Neutral antisite Sn on the Cu sublattice in CoCuSn₂ (P-6m2) (32-atom cell, from the pure elements) was studied in LDA (remark: doubtful: it includes the strain energy of another functional's geometry), where its formation energy equals 0.39 eV.

Within r2SCAN+SOC, a neutral Pd vacancy defect (site 4 of 5) in ordered Zr₀.₂₅Ti₀.₇₅Pd₃ (P4/mmm) (32-atom cell, from the pure elements) (remark: doubtful: it includes the strain energy of another functional's geometry) is found to have a formation energy of 2.17 eV.

Within vdW-DF3-opt1, a neutral S vacancy defect (site 4 of 5) in Mo₃SnS₅Se₃ (P3m1) (36-atom cell, from the pure elements) (remark: doubtful: it includes the strain energy of another functional's geometry) is found to have a formation energy of -0.86 eV.

Neutral antisite Ga on the Sb sublattice (next to 1 Al and 3 Ga) in Ga₅Al₃As₆Sb₂ (Pm) (32-atom cell, from the pure elements) was studied in N12 (remark: doubtful), where its formation energy equals 1.41 eV.

A neutral N interstitial in Ba2MgAu4Si3 (P-4m2) (40-atom cell, from the pure elements) was studied in r2SCAN+SOC (remark: doubtful: it includes the strain energy of another functional's geometry), where its formation energy equals -0.06 eV.

Within r2SCAN+D3(BJ)+SOC, a neutral native La interstitial in MgLa₁₄Bi (P4/mmm) (32-atom cell, from the pure elements) (remark: doubtful: it includes the strain energy of another functional's geometry) is found to have a formation energy of 0.63 eV.

A neutral Ga vacancy (12-fold site) in ZrMnGa5 (P4/mmm) (28-atom cell, from the pure elements) was studied in GGA-PBEsol, where its formation energy equals 1.01 eV.

Within LDA, neutral antisite Te on the Ti sublattice in TiMoSe₃Te (P3m1) (24-atom cell, from the pure elements) (remark: doubtful: it includes the strain energy of another functional's geometry) is found to have a formation energy of 4.23 eV.

Within vdW-DF2, a neutral vanadium vacancy defect in V₂SnO₆ (P-31m) (27-atom cell, from the pure elements) (remark: doubtful) is found to have a formation energy of 4.34 eV.

A neutral In vacancy defect in CaCu₂In (Pmma) (32-atom cell, from the pure elements) was studied in r2SCAN+D4, where its formation energy equals 1.72 eV.

Within MACE-MPA-0 (machine-learned potential), neutral antisite Ti on the Nb sublattice in K₃TiNb₂O₉ (P-3m1) (30-atom cell, from the pure elements) is found to have a formation energy of 1.01 eV.

Within HSE, a neutral Mg vacancy defect in Mg₂BiO₄ (I4₁/amd) (28-atom cell, from the pure elements) (remark: doubtful: it includes the strain energy of another functional's geometry) is found to have a formation energy of 6.43 eV.